Simulation summary

Compound	Space group	Functional	Remark	Orientationally averaged electronic relative permittivity ε_r,∞	Static refractive index n(0) averaged over directions	experiment
tetragonal STO	I4/mcm	DFT-PBEsol	-	6.374	2.525	SrTiO3 (cubic, Pm-3m): refractive index = 2.41 (298 K); SrTiO3 (perovskite, Pm-3m): electronic permittivity = 5.2
Li2Ta2SeTe3	P3m1	DFT-PBEsol	doubtful	14.74	3.839	-